Al_Ru at the Σ5 (210)[001] STGB of CsCl-type RuAl, segregation site: Ru, 2.8 Å from the GB plane, GB area per antisite atom 1.19 nm² | r²SCAN (remark: not checked against measurements) | solute segregation energy, referenced to a substitutional site in bulk RuAl (negative values favour segregation) -0.28 eV